DFT results

CF2 adsorbed on amorphous Al2O3 with 7.2 OH per nm² (coverage 0.90 per nm², intact) was studied in r2SCAN+rVV10 (remark: not checked against measurements; one small patch, and a learned potential made the glass; the surface is metastable, as it has a lower form; at best metastable, as a reacted form is lower in r2SCAN+rVV10; a bond of the surface opens), where its adsorbate binding energy E$_{b}$ (more negative = stronger binding) equals -1.29 eV. Within HSE06 ΔSCF on r2SCAN+rVV10 geometries, a C atom (in C9H23HfN3; bonded to H, N and C) of the adsorbed product of the step O-Hf(NEtMe)3* + H → O-Hf(NEtMe)2(NMeCHMe)* + H2 (earlier: Hf(NEtMe)4 binds at O-H and loses NEtMe as HNEtMe) on α-cristobalite SiO$_{2}$(101) surface with 4.9 single silanol groups per nm² (at a coverage of 0.61/nm²) (remark: not checked against measurements; the product may have lower forms; about the mean of a spin-split line) is found to have a carbon 1s core-electron binding energy shift (ΔCEBE) from C bonded to 2 H, N and C in gaseous tetrakis(ethylmethylamino)hafnium of -1.02 eV. Within transition-state theory on ωB97M(2)//PBE0-D3(BJ), the gas-phase reaction Rh(hfac)(C2H4)2 + H2 → RhH(C2H4)2 + Hhfac (hfac: hexafluoroacetylacetonato) (remark: not checked against measurements; the saddle lies below the separated products; oxidative addition wasn't searched) is found to have a log10 k$_{eff}$ (s⁻¹) per molecule at 100 Pa co-reactant pressure and 200 °C of -8.5, a log10 k$_{eff}$ (s⁻¹) per molecule at 100 Pa co-reactant pressure and 300 °C of -6.2 and a log10 k$_{eff}$ (s⁻¹) per molecule at 100 Pa co-reactant pressure and 400 °C of -4.6. BaTiO$_{3}$ (perovskite, 8 f.u. cell, 1 Ga in place of Ti, 1 F in place of O) (most stable configuration found, fully relaxed, monoclinic Cm, pseudocubic a ≤ b ≤ c) was studied in GGA-PBEsol (remark: not checked against measurements; the cell is polar, so this may be a frozen ferroelectric's response; includes local shifts around the defects), where its polarization P from ionic displacements and formal charges equals 18.7 μC/cm².